First-principles data

BN* on Rh(211); rev-vdW-DF2; net adsorbate charge (Bader partitioning of the electron density): -0.38 e; adsorption-induced work function shift Δφ for a surface area of 1.07 nm² per adsorbate: 0.19 eV; highest unscaled harmonic adsorbate frequency ω_max: 1103 cm⁻¹
HfO2 layer on the (001) surface of silicon, Hf atom (bonded to 8 O at 2.00 to 2.73 Å; 2.8 Å from the defect's centre; 2.9 Å into the amorphous HfO2 from the interface) at interstitial H (charge +1; 2.2 Å into the amorphous HfO2 from the interface) in a stack; r2SCAN ΔSCF on HSE06 geometries (remark: atoms' shifts narrowly missed their lab check; one small model of the interface; a final state kept from drawing electrons into an empty level; the frozen core made Hf's shifts 21% too large in test molecules); Hf 4f chemical shift relative to the same atom in the absence of the defect: 0.56 eV
CH3C(CH2)(CH3)NH2/TiN(100) with mixed N/Ti termination; optB88-vdW//rev-vdW-DF2 (remark: the same calculation in rev-vdW-DF2 missed its lab check); formation energy referenced to gas-phase CH4, NH3 and H2: 2.01 eV
Si [Fd-3m], ordered Al-for-Si substitution (1 per 16 Si sites), charge-neutral Si15Al cell with F-43m symmetry, under [111] uniaxial tensile stress, remaining stresses zero; r2SCAN; energy relative to the unstrained structure at 1% tensile strain: 0.8 meV atom⁻¹; energy relative to the unstrained structure at 2.5% tensile strain: 5.2 meV atom⁻¹; energy relative to the unstrained structure at 5% tensile strain: 21.6 meV atom⁻¹; energy relative to the unstrained structure at 7.5% tensile strain: 49.6 meV atom⁻¹; energy relative to the unstrained structure at 10% tensile strain: 88.4 meV atom⁻¹; energy relative to the unstrained structure at 12.5% tensile strain: 136.7 meV atom⁻¹
Ni(CH2CHCH2)* on Ni(111); RPBE//rev-vdW-DF2 (remark: the same calculation in rev-vdW-DF2 missed its lab check); ΔEf (vs. Ni(s), CH4(g), H2(g)): 3.77 eV
O3W [P21/c], germanium at the tungsten position; r2SCAN (remark: this charge state isn't settled); germanium Bader net charge at a total defect charge of -3: 2.64 e
wurtzite InN, silicon at an interstitial site; r2SCAN with HSE06 band edges + a hydrogenic model with r2SCAN's band mass (remark: an unsure finite-size correction; a lower state may be missing; this method missed its lab check); ε(4+/3+) − Ev: 0.59 eV; Ec − ε(4+/3+): 0.09 eV; ε(3+/2+) − Ev: 0.63 eV; Ec − ε(3+/2+): 0.05 eV; ε(2+/+) − Ev: 0.66 eV; Ec − ε(2+/+): 0.02 eV
amorphous HfO2 film on a monolayer of WSe2, W atom (bonded to 5 Se at 2.49 to 2.54 Å and 1 W at 3.09 Å; 2.5 Å from the defect's centre; 3.1 Å into the monolayer WSe2 from the interface) at a Se vacancy (charge -1; spin moment 1 μB; 1.6 Å into the monolayer WSe2 from the interface) in a stack; PBEsol ΔSCF on HSE06+D3(BJ) geometries (remark: atoms' shifts narrowly missed their lab check; one small model of the interface; the mean of any spin-split line); core-level W 4f binding-energy shift (relative to the mean line inside the monolayer WSe2 without the defect): -0.58 eV
RuAl [Pm-3m], Al on Ru's site paired with interstitial Ru, lowest such form found; PBEsol + dilute-defect thermodynamics (remark: not checked against measurements; uses lower magnetic states in which it wasn't relaxed); effective formation energy at 300 °C in the stoichiometric crystal: 5.56 eV; apparent activation energy of defect formation at 300 °C for a 0.2 at.% Al excess: 4.99 eV; apparent activation energy of defect formation at 300 °C for a 0.2 at.% Ru excess: 6.14 eV
gas-phase reaction Ir(iPr-amd)(cod) → Ir(iPr-amd) + cod, cod: 1,5-cyclooctadiene, iPr-amd: N,N'-diisopropylacetamidinato; ωB97M-V//PBE0-D3(BJ) (remark: not checked against measurements); enthalpy of bond dissociation at 298 K: 461.7 kJ/mol; G(products) − G(reactants) at 298 K and 1 bar: 392 kJ/mol; G(products) − G(reactants) at 500 K and 1 bar: 344 kJ/mol; G(products) − G(reactants) at 700 K and 1 bar: 298 kJ/mol
gaseous triphenylbismuth (BiPh3), C atom (bonded to H and 2 C; the 2nd highest in binding energy of 3 such; one of 6 alike), isolated molecular species; r2SCAN on r2SCAN+rVV10 geometries; ground-state Bader charge of C: -0.05 e; Q_Bader of C (final state, incl. core-hole charge): -1.24 e
clean GaAs(111)A-2×2, neutral Al atom on Ga's site, 1.66 nm² cell; r2SCAN+rVV10; mean Al–host bond length with Al in the top atomic layer: 2.42 Å; mean Al–host bond length d_avg at a site in the third atomic layer: 2.47 Å; mean length of the Al atom's bonds to the host (in the fifth atomic layer): 2.45 Å
a Si dangling bond (backed by three N) near the interface of Si3N4 on the polar faces of Al0.25Ga0.75N, 1.0 Å into the amorphous Si3N4 from interface 2, the N face, (000-1), of Al0.25Ga0.75N against Si3N4, total charge 0, reaction: Si-H → bare Si + H on a nearby anion; r2SCAN (remark: one path at one site in one model; not checked against measurements); reaction energy (negative = exothermic): 1.60 eV
gas-phase dissociative electron attachment e⁻ + MoCl5(OMe2) → MoCl4(OMe2)⁻ + Cl; r2SCAN-D4//ωB97X-D3(BJ) (remark: not checked against measurements); Eth (thermochemical, 0 K): -0.38 eV
w-AlN, antimony at the aluminum position, direction-averaged, q = +2, n_def = 1e20 cm⁻³, carrier-phonon scattering not included; PBEsol (partly with r2SCAN force constants) + T-matrix and Boltzmann transport (remark: the same calculation in r2SCAN missed its lab check on dopants that give free carriers; the defect's scattering is probably a little low); lattice thermal conductivity reduction at 300 K: 63 %; Δ(1/κ) at 300 K: 5.4 m K/kW
gas-phase reaction RuI3 → RuI2 + I; ωB97M(2)//PBE0-D3(BJ) (remark: not checked against measurements; spin-orbit coupling is treated only roughly); ΔH_rxn at 298 K: 172.4 kJ/mol